DFT results

Task: estimate the DD-r2SCAN result for C on As's site next to a vacancy of Ga in zinc-blende GaAs (F-43m) (net spin 0 μB at charge 0 and 1 μB at charge -1, in a metastable form at charge -1) (remark: the same atoms are lower as another defect; the pair isn't bound at some charges; such values missed their lab check).
Answer: emission width at 0 K (hole capture at charge -1) 0.13 eV

Q: What does r2SCAN molecular dynamics give for one impact of a neutral 25 eV Ar atom on α-quartz SiO₂(0001) with 9.7 geminal silanols per nm² after 6.3 OH per nm² were exchanged for F (incident along the normal, aimed at a point 0.1 Å from the highest Si atom, on a line that passes 1.10 Å from F 0.1 Å above the top and 1.50 Å from O 0.4 Å below the top, slab at 0 K, depths below the host's highest atom, negative above it) (remark: one trajectory, not a mean)?
A: The depth of the projectile (at 1.2 fs) is -3.20 Å, the depth of the projectile (at 7.1 fs) is -2.55 Å, the depth of the projectile (at 13 fs) is -1.91 Å, the depth of the projectile (at 20.4 fs) is -1.19 Å, the depth of the projectile (at 30.4 fs) is -0.54 Å and the depth of the projectile (at 54.1 fs) is -0.38 Å.